Simulation summary

## intermetallic Y3Pd3ZnCd2 (space group Amm2, no. 38)
optPBE-vdW results
remark: doubtful: it includes the strain energy of another functional's geometry
energy of mixing from YPdZn and YPdCd in the P-62m structure: -2.729 meV/atom